First-principles data

At the r²SCAN-D4//ωB97X-D3(BJ) level, electron-impact ion-pair formation from gas-phase HfH3Cl giving HfH2Cl⁺ and H⁻ (remark: not checked against measurements) shows a thermodynamic threshold (T = 0 K) of 10.03 eV. According to r²SCAN+rVV10//rev-vdW-DF2, the reaction CH3C(CH3)N* → CH3C(CH2)N* + H* on Al-terminated θ-CuAl2(001) (remark: not checked against measurements) has a ΔE_rxn (species adsorbed separately) of 0.13 eV.